With r2SCAN meta-GGA, we obtain for CsRbBr2F2 in I4mm (at 3 GPa) a lowest optical phonon at the zone centre (negative if imaginary) of 29.90 cm⁻¹, a mean electronic relative permittivity of 2.901, a long-wavelength refractive index (mean over directions) of 1.703 and a birefringence (extraordinary less ordinary index) of 0.408.
Calculations on Al3CoIr2 in No. 123 with DFT (PBEsol) yield a volume of 12.7 Å³/atom.
With r2SCAN meta-GGA, we obtain for InTlBa2Sb2 in No. 8 a longitudinal speed of sound in a polycrystal of 3.004 km/s, a transverse speed of sound in a polycrystal of 1.726 km/s and an elastic Debye temperature of 169.0 K.
With PBEsol+SOC, we obtain for CdMgLa2 in No. 123 a computed band gap of 0.00 eV.
Calculations on Mg6CaSr2Sb6 in No. 162 with DFT (PBEsol) yield a bulk modulus of 41 GPa.
Calculations on Al2Au2SeTe3 in No. 156 with r²SCAN+rVV10 (remark: doubtful: it relaxed to a cell whose proportions differ from the given one's by over 8%) yield an energy of formation of -0.17 eV/atom.
With DFT (PBEsol), we obtain for V2Mg3O8 in No. 64 (uniaxially strained by +2.4% along [001]) a static permittivity of 9.7. Experiment gives unstrained V2Mg3O8 (Cmce) a static permittivity of 9.4 (ceramic, microwave frequency).
With DFT (PBEsol), we obtain for PdNb3 in No. 223 a density of states within about 0.2 eV of the Fermi level of 1.171 states/eV per atom, a shear modulus (Hill average) of 76.37 GPa, a Young's modulus (Hill average) of 203.6 GPa, an elastic constant C11 of 369.4 GPa, an elastic constant C12 of 120.5 GPa and an elastic constant C44 of 54.49 GPa.
Calculations on Ni3CoLu2 in No. 166 with HSE06 hybrid DFT yield a lowest optical phonon at the zone centre (negative if imaginary) of 105.7 cm⁻¹.
Calculations on Al4InN5 in No. 160 with MS0 yield a mean electron mass of 0.33 m_e.
With r2SCAN meta-GGA, we obtain for BaSb in P-6m2 (remark: without LO-TO splitting) a top optical phonon of 140 cm-1.
With WC, we obtain for B3N2As in No. 156 (at p = 4 GPa) a computed band gap of 0.00 eV.
Calculations on V2SiMoC4 in P3m1 (-1.5% biaxial strain in the (0001) plane) with SCAN yield a density of states within about 0.2 eV of the Fermi level of 0.433 states/eV per atom, an energy relative to the unstrained cell of 5.727 meV/atom and a mean in-plane stress, positive in tension of -5.513 GPa.
With r2SCAN meta-GGA, we obtain for ZnAu2Mg3 in No. 123 a lattice constant a of 3.306 Å, a lattice constant c of 9.580 Å, a density of 8.439 g/cm³ and a mean distance to the nearest neighbour of 2.815 Å.
With PET-OMat-S (machine-learned potential), we obtain for Al3W8C in No. 89 a lowest optical phonon at the zone centre (negative if imaginary) of 61.17 cm⁻¹.
With PET-MAD-S 1.6 (machine-learned potential), we obtain for h-Al2Ti ((100) biaxial strain, ε∥ = -3%, ε⊥ = 0) a lowest optical phonon at the zone centre (negative if imaginary) of 229.2 cm⁻¹.
Calculations on GaCuMg in No. 189 with PET-OMat-S (machine-learned potential) yield an energy of formation of -0.16 eV/atom.
With DFT (PBEsol), we obtain for Zn7S2Se2Te3 in No. 12 (lattice fixed to that of Sn7S2Se2Te3) (remark: without LO-TO splitting) a top optical phonon of 355 cm-1.
Calculations on ZrHfBa2Si2O10 in No. 2 with HSE06 hybrid DFT yield an energy of formation of -3.26 eV/atom.
Calculations on Al2BaC2 in No. 164 with PET-MAD-S 1.6 (machine-learned potential) yield a bulk modulus of 106 GPa.
With DFT (PBEsol), we obtain for RhAuMg2 in No. 225 a density of states within about 0.2 eV of the Fermi level of 0.485 states/eV per atom, a mean Fermi velocity of 6.102 10⁵ m/s, a Drude plasma energy (mean over directions) of 6.736 eV and a resistivity times mean free path, ρλ (mean over directions) of 8.166 10⁻¹⁶ Ω m².
Calculations on BiLi4K2As in No. 25 with DFT (PBEsol) yield an energy of formation of -0.53 eV/atom.
Calculations on SrThCl6 in R-3 with SG4 (remark: without LO-TO splitting) yield a top optical phonon of 304 cm-1.
With DFT (PBEsol), we obtain for LuCsSTe in No. 160 a lowest optical phonon at the zone centre (negative if imaginary) of 52.39 cm⁻¹, a mean electronic relative permittivity of 6.613, a long-wavelength refractive index (mean over directions) of 2.571 and a birefringence (extraordinary less ordinary index) of -0.337.
With HSE06 hybrid DFT, we obtain for CrVMoTaC2 in No. 99 (+2% [110] uniaxial strain, lateral dimensions fixed) a density of states within about 0.2 eV of the Fermi level of 0.429 states/eV per atom, an energy relative to the unstrained cell of 8.721 meV/atom and a uniaxial stress, positive in tension of 11.75 GPa.
With PET-OMAD-S (machine-learned potential), we obtain for In5N2As2Sb in No. 160 a volume of 23.7 Å³/atom.
Calculations on InZn3ScO6 in No. 160 (at p = 2 GPa) with r2SCAN meta-GGA yield a computed smallest direct gap of 1.876 eV.
Calculations on MnSeF in P3m1 (+0.75% shear strain between [11-20] and [1-100]) with DFT-LDA yield a net moment of 1.33 μB/atom.
Calculations on WHf2B2 in No. 127 with r2SCAN meta-GGA yield a density of states within about 0.2 eV of the Fermi level of 0.418 states/eV per atom.
Calculations on perovskite FeSrO3 ((110) biaxial strain, ε∥ = +3%, ε⊥ = 0) with r2SCAN meta-GGA yield a mean distance to the nearest neighbour of 2.101 Å, a shortest distance from O to its first shell of neighbours of 1.943 Å and a longest distance from O to its first shell of neighbours of 1.971 Å.
Calculations on L12 Fe3Ge with DFT-LDA yield a net moment of 1.46 μB/atom. Experiment gives it a saturation moment per atom of 1.65 μB (cubic).
Calculations on WHf2N3 in No. 71 with HLE17 yield a density of states within about 0.2 eV of the Fermi level of 0.352 states/eV per atom.